Calculated properties

Sc3AlIn2N6 (space group Pmm2); DFT-LDA (remark: doubtful: it includes the strain energy of another functional's geometry); ΔE_f: -1.31 eV atom⁻¹
Pb2HfTiO6 (space group P4/mmm); DFT (PBEsol); ΔE_f: -2.42 eV atom⁻¹
MgZn2Se3 (space group Imm2); DFT (PBE) (remark: doubtful: it includes the strain energy of another functional's geometry); ΔE_f: -0.88 eV atom⁻¹
NaAgGa2Br8 (space group Amm2, no. 38); DFT-LDA (remark: doubtful: it includes the strain energy of another functional's geometry); ΔE_f: -1.09 eV atom⁻¹
K4NaCuSb2 (space group R-3m, no. 166); SevenNet-0 (machine-learned potential); ΔE_f: -0.33 eV atom⁻¹
Ba4Zn2Bi3Sb (space group Cm, no. 8); PET-OMAD-S (machine-learned potential); ΔE_f: -0.78 eV atom⁻¹
In6As2PSb3 (space group P31m, no. 157); DFT (PBE); ΔE_f: -0.14 eV atom⁻¹
TiW (space group Cmmm, no. 65); DFT-LDA; ΔE_f: -0.05 eV atom⁻¹